r2SCAN+rVV10//rev-vdW-DF2 run on reaction Rh(EtCp)(chd)(g) + 69/2 H2O2(g) → Rh(s) + 13 CO2(g) + 43 H2O(g), chd: 1,3-cyclohexadiene (remark: this method missed its lab check, putting depositions too far uphill) finished: electronic reaction energy = -110.42 eV, reaction free energy with each gas at 1 bar (200 °C) = -124.45 eV, reaction free energy with each gas at 1 bar (300 °C) = -127.23 eV, reaction free energy with each gas at 1 bar (400 °C) = -129.92 eV
rev-vdW-DF2 run on reaction Ru(acac)3(g) + 9 O2(g) → Ru(s) + 9 CO2(g) + 6 CO(g) + 21/2 H2(g), acac: acetylacetonate (remark: this method missed its lab check, putting depositions too far uphill) finished: electronic reaction energy = -26.36 eV, reaction free energy with each gas at 1 bar (200 °C) = -38.36 eV, reaction free energy with each gas at 1 bar (300 °C) = -40.40 eV, reaction free energy with each gas at 1 bar (400 °C) = -42.46 eV
RPBE//rev-vdW-DF2 run on deposition of Mo(s) from MoCl5(g) and 5/2 CH3CH2OH(g), releasing 5/2 CH3CHO(g) and 5 HCl(g) (remark: this method missed its lab check, putting depositions too far uphill) finished: electronic reaction energy = 2.42 eV, reaction free energy with each gas at 1 bar (200 °C) = -0.86 eV, reaction free energy with each gas at 1 bar (300 °C) = -1.40 eV, reaction free energy with each gas at 1 bar (400 °C) = -1.95 eV
rev-vdW-DF2 run on reaction IrH(PF3)4(g) + 9/2 H2O2(g) → Ir(s) + 4 POF3(g) + 5 H2O(g) (remark: this method missed its lab check, putting depositions too far uphill) finished: electronic reaction energy = -14.86 eV, reaction free energy with each gas at 1 bar (200 °C) = -17.10 eV, reaction free energy with each gas at 1 bar (300 °C) = -17.54 eV, reaction free energy with each gas at 1 bar (400 °C) = -17.97 eV